Computed values

AgAl3 [P4/nmm]
functional: rev-vdW-DF2
average volume per atom: 16.6 Å^3/atom

CaZn7O8 [P3m1], +2.25% biaxial strain in the (10-10) plane, other dimensions held
functional: DFT (PBEsol)
strain energy per atom: 10.70 meV per atom
mean in-plane stress σ_∥ (positive = tensile): 5.922 GPa